| compound | space group | method | result |
|---|---|---|---|
| K$_{6}$HCl$_{3}$ | R3m, No. 160 | r2SCAN, for the best-conducting or the mean polarisation | ħω at interband Im ε = 1 (best-conducting or mean polarization) 4.93 eV; energy ħω_pl of the lowest plasma resonance (highest-conductivity or mean polarisation) 1.75 eV |
| KZrS$_{2}$ | R$\bar{3}$m, No. 166 | r2SCAN+rVV10, for the best-conducting or the mean polarisation | ħω at interband Im ε = 1 (best-conducting or mean polarization) 2.62 eV; energy ħω_pl of the lowest plasma resonance (highest-conductivity or mean polarisation) 1.76 eV |
| SrCuO2 | Cmcm | r2SCAN, for the best-conducting or the mean polarisation | ħω at interband Im ε = 1 (best-conducting or mean polarization) 3.32 eV; energy ħω_pl of the lowest plasma resonance (highest-conductivity or mean polarisation) 2.81 eV |
| LiSc$_{2}$O$_{3}$ | Cmmm, No. 65 | r2SCAN, for the best-conducting or the mean polarisation | ħω at interband Im ε = 1 (best-conducting or mean polarization) 1.12 eV; energy ħω_pl of the lowest plasma resonance (highest-conductivity or mean polarisation) 2.65 eV |
| RbHgCl | P4/nmm, No. 129 | r2SCAN+rVV10, for the best-conducting or the mean polarisation | ħω at interband Im ε = 1 (best-conducting or mean polarization) 2.29 eV |
| NaYI3 | P-6c2 | r2SCAN+rVV10, for the best-conducting or the mean polarisation | ħω at interband Im ε = 1 (best-conducting or mean polarization) 4.72 eV; energy ħω_pl of the lowest plasma resonance (highest-conductivity or mean polarisation) 1.73 eV |
| In$_{7}$N$_{5}$ | P3m1, No. 156 | r2SCAN+rVV10, for the best-conducting or the mean polarisation | ħω at interband Im ε = 1 (best-conducting or mean polarization) 0.77 eV; energy ħω_pl of the lowest plasma resonance (highest-conductivity or mean polarisation) 3.01 eV |
| rock-salt SnSb | Fm$\bar{3}$m, No. 225 | r2SCAN+rVV10, for the best-conducting or the mean polarisation | ħω at interband Im ε = 1 (best-conducting or mean polarization) 0.61 eV; energy ħω_pl of the lowest plasma resonance (highest-conductivity or mean polarisation) 4.96 eV |
| CaSiH | Cmcm, No. 63 | r2SCAN+rVV10, for the best-conducting or the mean polarisation | ħω at interband Im ε = 1 (best-conducting or mean polarization) 0.51 eV; energy ħω_pl of the lowest plasma resonance (highest-conductivity or mean polarisation) 1.85 eV |
| Na$_{5}$O$_{2}$ | R$\bar{3}$m, No. 166 | r2SCAN+rVV10, for the best-conducting or the mean polarisation | ħω at interband Im ε = 1 (best-conducting or mean polarization) 1.58 eV; energy ħω_pl of the lowest plasma resonance (highest-conductivity or mean polarisation) 1.44 eV |
| Ca$_{3}$InS$_{4}$ | I4/mmm, No. 139 | r2SCAN+rVV10, for the best-conducting or the mean polarisation | ħω at interband Im ε = 1 (best-conducting or mean polarization) 2.57 eV; energy ħω_pl of the lowest plasma resonance (highest-conductivity or mean polarisation) 1.47 eV |
| SrAlSi | P$\bar{6}$m2, No. 187 | r2SCAN, for the best-conducting or the mean polarisation | ħω at interband Im ε = 1 (best-conducting or mean polarization) 0.86 eV; energy ħω_pl of the lowest plasma resonance (highest-conductivity or mean polarisation) 12.75 eV |
| Ba$_{2}$As | R$\bar{3}$m, No. 166 | r2SCAN+rVV10, for the best-conducting or the mean polarisation | ħω at interband Im ε = 1 (best-conducting or mean polarization) 0.97 eV; energy ħω_pl of the lowest plasma resonance (highest-conductivity or mean polarisation) 0.82 eV |
| SrGaSi | P$\bar{6}$m2, No. 187 | r2SCAN, for the best-conducting or the mean polarisation | ħω at interband Im ε = 1 (best-conducting or mean polarization) 0.75 eV; energy ħω_pl of the lowest plasma resonance (highest-conductivity or mean polarisation) 12.80 eV |
| CaCuSb | P63/mmc | r2SCAN+rVV10, for the best-conducting or the mean polarisation | ħω at interband Im ε = 1 (best-conducting or mean polarization) 1.42 eV |
| ZrCl$_{2}$F | Cmcm, No. 63 | r2SCAN, for the best-conducting or the mean polarisation | ħω at interband Im ε = 1 (best-conducting or mean polarization) 0.35 eV; energy ħω_pl of the lowest plasma resonance (highest-conductivity or mean polarisation) 2.56 eV |
| Ca2HgN | P-3m1 | r2SCAN+rVV10, for the best-conducting or the mean polarisation | ħω at interband Im ε = 1 (best-conducting or mean polarization) 0.54 eV; energy ħω_pl of the lowest plasma resonance (highest-conductivity or mean polarisation) 2.41 eV |
| C11b NbSi$_{2}$ | - | r2SCAN+rVV10, for the best-conducting or the mean polarisation | ħω at interband Im ε = 1 (best-conducting or mean polarization) 0.30 eV; energy ħω_pl of the lowest plasma resonance (highest-conductivity or mean polarisation) 20.37 eV |
| Li$_{4}$CuH$_{3}$ | R$\bar{3}$m, No. 166 | r2SCAN, for the best-conducting or the mean polarisation | ħω at interband Im ε = 1 (best-conducting or mean polarization) 0.65 eV; energy ħω_pl of the lowest plasma resonance (highest-conductivity or mean polarisation) 2.42 eV |
| BiZnF$_{6}$ | R$\bar{3}$, No. 148 | r2SCAN+rVV10, for the best-conducting or the mean polarisation | ħω at interband Im ε = 1 (best-conducting or mean polarization) 1.80 eV; energy ħω_pl of the lowest plasma resonance (highest-conductivity or mean polarisation) 1.18 eV |
| Li2H | R-3m | r2SCAN, for the best-conducting or the mean polarisation | ħω at interband Im ε = 1 (best-conducting or mean polarization) 3.03 eV; energy ħω_pl of the lowest plasma resonance (highest-conductivity or mean polarisation) 2.67 eV |
| 3R-TaS$_{2}$ | - | r2SCAN, for the best-conducting or the mean polarisation | ħω at interband Im ε = 1 (best-conducting or mean polarization) 1.95 eV; energy ħω_pl of the lowest plasma resonance (highest-conductivity or mean polarisation) 1.16 eV |
| Sr$_{3}$Pd$_{2}$O$_{5}$ | Immm, No. 71 | r2SCAN+rVV10, for the best-conducting or the mean polarisation | ħω at interband Im ε = 1 (best-conducting or mean polarization) 1.57 eV |
| LiN | Immm | r2SCAN, for the best-conducting or the mean polarisation | ħω at interband Im ε = 1 (best-conducting or mean polarization) 0.55 eV; energy ħω_pl of the lowest plasma resonance (highest-conductivity or mean polarisation) 4.15 eV |